Calculated properties

According to HSE06, hexagonal KAuCl2 [P63/mmc] has a cell volume per atom of 39.3 Å³ per atom.